First-principles data

Crystal; Space group; System; Method; Remark; Result
ZrO2; P42/nmc; interstitial Ru; r2SCAN; this charge state isn't settled; "shortest Ru–O bond length, q = +6 1.89 Å; shortest Ru–O bond length, q = +4 2.01 Å; shortest Ru–O bond length, q = +2 2.03 Å; shortest Ru–O bond length, q = 0 2.03 Å"
amorphous SiO₂ film surface with an areal OH density of 4.1/nm²; -; full inhibitor layer of pyrrole (bound by pyrrole + OH* → C4H4N* + H2O), surface cell area 1.45 nm², 2.8 molecules nm⁻²; ωB97M-V//r2SCAN+rVV10; "r2SCAN+rVV10 missed its lab check on layers' densities and losses; one patch of a glass that a learned potential made; the full layer is unfavourable at 200 °C and 100 Pa; the slab has a lower form; this layer may not form"; "reaction energy per molecule, averaged over the layer 0.45 eV; reaction energy for returning the most weakly bound molecule to the layer 0.68 eV"
gaseous Mo(NH3)⁺; -; cation of: amminemolybdenum; ωB97M-V//ωB97X-D3(BJ); -; lowest-energy spin multiplicity 6
reaction ZnH(NH₂)(g) → Zn(NH₂)(g) + H(g); -; -; CCSD(T)//ωB97X-D3(BJ); not checked against measurements; bond dissociation energy (BDE) at 0 K 3.52 eV